Simulation summary

Compound, Symmetry, System, Method, ⁷⁵As NQCC [MHz], N↑ − N↓ in the atom's Voronoi cell [electrons]
zinc-blende gallium arsenide, No. 216, "carbon at an interstitial site (C_i), charge +1, spin 1/2, about C2v symmetry, nucleus: As with 1 C at 1.92 Å and 3 Ga at 2.46 to 2.61 Å, 1.92 Å from the atom with the most spin, mean of 2 alike", PBEsol on HSE06 geometries, 73.0, 0.024